First-principles data

Calculations on Cs4ZnGe2O7 (P-1) with r2SCAN yield an average Bader charge of Cs of 0.86 e, an average Bader charge of Zn of 1.23 e, an average Bader charge of Ge of 2.38 e and an average Bader charge of O of -1.35 e. Calculations on ordered W0.75Mo0.25Se0.5S1.5 (P-6m2) with r2SCAN+rVV10 yield an average Bader charge of W of 1.35 e, an average Bader charge of Mo of 1.32 e, an average Bader charge of Se of -0.56 e and an average Bader charge of S of -0.71 e. Calculations on C4H14O6P2Sn (P21/c) with r2SCAN+rVV10 yield an average Bader charge of Sn of 2.17 e, an average Bader charge of H of -0.04 e, an average Bader charge of C of -0.01 e, an average Bader charge of P of 3.65 e and an average Bader charge of O of -1.48 e. With r2SCAN+rVV10, we obtain for Br6CsSc2 (C2/m) an average Bader charge of Cs of 0.88 e, an average Bader charge of Sc of 1.76 e and an average Bader charge of Br of -0.73 e. Calculations on ILuO4Sb2 (P4/mmm) with r2SCAN yield an average Bader charge of Lu of 2.26 e, an average Bader charge of Sb of 1.87 e, an average Bader charge of O of -1.36 e and an average Bader charge of I of -0.57 e. With r2SCAN+rVV10, we obtain for Cl8KRb4Tl3 (R-3m) an average Bader charge of Rb of 0.85 e, an average Bader charge of K of 0.86 e, an average Bader charge of Tl of 0.72 e and an average Bader charge of Cl of -0.80 e. With r2SCAN+rVV10, we obtain for Ca2GaInSe5 (Cmc21) an average Bader charge of Ca of 1.53 e, an average Bader charge of In of 1.23 e, an average Bader charge of Ga of 1.06 e and an average Bader charge of Se of -1.07 e. With r2SCAN, we obtain for B2BaO6Y (C2/c) an average Bader charge of Ba of 1.66 e, an average Bader charge of Y of 2.34 e, an average Bader charge of B of 2.41 e and an average Bader charge of O of -1.47 e. Calculations on AgHf5Sn3 (P63/mcm) with r2SCAN yield an average Bader charge of Hf of 1.10 e, an average Bader charge of Ag of -0.98 e and an average Bader charge of Sn of -1.51 e. Calculations on Rh2MnAl (P4/mmm) with r2SCAN yield an average Bader charge of Rh of -1.44 e, an average Bader charge of Mn of 0.83 e and an average Bader charge of Al of 2.05 e. Calculations on Fe2RuRh9 (P4/mmm) with r2SCAN yield an average Bader charge of Fe of 0.77 e, an average Bader charge of Ru of 0.25 e and an average Bader charge of Rh of -0.20 e. With r2SCAN, we obtain for Gd7O12 (R-3) an average Bader charge of Gd of 2.17 e and an average Bader charge of O of -1.27 e. With r2SCAN+rVV10, we obtain for Bi4La5Sn (I4/m) an average Bader charge of La of 1.52 e, an average Bader charge of Sn of -1.54 e and an average Bader charge of Bi of -1.51 e. Calculations on Na3GdBr6 (P21/c) with r2SCAN+rVV10 yield an average Bader charge of Na of 0.88 e, an average Bader charge of Gd of 2.01 e and an average Bader charge of Br of -0.78 e. Calculations on Mg3Pt2Zn4 (P-3m1) with r2SCAN yield an average Bader charge of Mg of 1.59 e, an average Bader charge of Pt of -1.99 e and an average Bader charge of Zn of -0.20 e. Calculations on IrLa3PtRhSn3 (P-6) with r2SCAN yield an average Bader charge of La of 1.48 e, an average Bader charge of Rh of -1.07 e, an average Bader charge of Ir of -1.63 e, an average Bader charge of Pt of -1.50 e and an average Bader charge of Sn of -0.08 e. With r2SCAN+rVV10, we obtain for C7H10Cl3NO4 (P31) an average Bader charge of C of 0.65 e, an average Bader charge of H of 0.21 e, an average Bader charge of O of -1.25 e, an average Bader charge of N of -1.09 e and an average Bader charge of Cl of -0.18 e. Calculations on Ba2In3Pt (Cm) with r2SCAN yield an average Bader charge of Ba of 1.21 e, an average Bader charge of Pt of -1.41 e and an average Bader charge of In of -0.34 e. With r2SCAN, we obtain for RbCuMgF6 (Imma) an average Bader charge of Rb of 0.94 e, an average Bader charge of Cu of 1.78 e, an average Bader charge of Mg of 1.79 e and an average Bader charge of F of -0.75 e. With r2SCAN, we obtain for AlBF2O3Ra (P-62c) an average Bader charge of Ra of 1.75 e, an average Bader charge of Al of 2.60 e, an average Bader charge of B of 2.42 e, an average Bader charge of O of -1.66 e and an average Bader charge of F of -0.90 e. With r2SCAN, we obtain for Ac3Al4Si6 (P-3m1) an average Bader charge of Ac of 1.56 e, an average Bader charge of Al of 1.74 e and an average Bader charge of Si of -1.94 e. Calculations on Bi2PtSr6 (P-62m) with r2SCAN+rVV10 yield an average Bader charge of Sr of 1.23 e, an average Bader charge of Pt of -3.10 e and an average Bader charge of Bi of -2.13 e. With r2SCAN+U, we obtain for FeGe2MgO6 (P21/c) an average Bader charge of Mg of 1.77 e, an average Bader charge of Fe of 1.51 e, an average Bader charge of Ge of 2.46 e and an average Bader charge of O of -1.37 e. Calculations on Nb2IrPd2 (Immm) with r2SCAN yield an average Bader charge of Nb of 1.25 e, an average Bader charge of Ir of -1.31 e and an average Bader charge of Pd of -0.60 e. With r2SCAN, we obtain for skutterudite Ge12Pt4Th an average Bader charge of Th of 1.93 e, an average Bader charge of Pt of -1.01 e and an average Bader charge of Ge of 0.18 e. Calculations on Ir4Si2Y (P42/mnm) with r2SCAN yield an average Bader charge of Y of 1.83 e, an average Bader charge of Ir of -0.95 e and an average Bader charge of Si of 0.99 e. Calculations on Ag5F4I (C2/m) with r2SCAN yield an average Bader charge of Ag of 0.65 e, an average Bader charge of I of -0.24 e and an average Bader charge of F of -0.75 e. Calculations on AlCa3Cu2Ni6 (R-3m) with r2SCAN yield an average Bader charge of Ca of 1.29 e, an average Bader charge of Ni of -0.76 e, an average Bader charge of Cu of -0.24 e and an average Bader charge of Al of 1.15 e. Calculations on Pd3CuGa2 (Ibam) with r2SCAN yield an average Bader charge of Pd of -0.38 e, an average Bader charge of Cu of 0.06 e and an average Bader charge of Ga of 0.54 e. With r2SCAN, we obtain for Mg6Pd2Cu (P-3m1) an average Bader charge of Mg of 1.45 e, an average Bader charge of Pd of -3.54 e and an average Bader charge of Cu of -1.62 e. Calculations on VCrB4 (I-4m2) with r2SCAN yield an average Bader charge of V of 1.32 e, an average Bader charge of Cr of 1.13 e and an average Bader charge of B of -0.61 e. Calculations on Fe3Rh4Sc (P4/mmm) with r2SCAN yield an average Bader charge of Sc of 1.58 e, an average Bader charge of Fe of 0.61 e and an average Bader charge of Rh of -0.85 e.